First-principles data

Hg0.125Zn0.5625Cd0.3125Se0.4375Te0.5625/Zn0.75Mg0.25S0.125Te0.875 heterojunction, (001) orientation, at the in-plane lattice constant of ZnTe | HSE06+SOC | electron barrier from the first layer into the second 0.797 eV | hole barrier from the first layer into the second 0.0183 eV | calculated first layer's gap 1.25 eV | calculated second layer's gap 2.06 eV